First-principles data

[r²SCAN] (010)-oriented Pd₄Cu₃In₂ surface [C2/m], 4.0 Å slab: density of states within about 0.2 eV of the Fermi level = 0.504 states/eV per atom
[LDA] ZnLaSn [I4/mmm] (remark: doubtful): density of states within about 0.4 eV of the Fermi level = 0.584 states/eV per atom